Calculated properties

Sc4BiSbN (space group Cmcm) / r2SCAN / elastic constant (C11) 167 GPa / elastic constant (C12) 47.3 GPa / elastic constant (C13) 37.5 GPa / elastic constant (C22) 175 GPa / elastic constant (C23) 47.5 GPa / elastic constant (C33) 167 GPa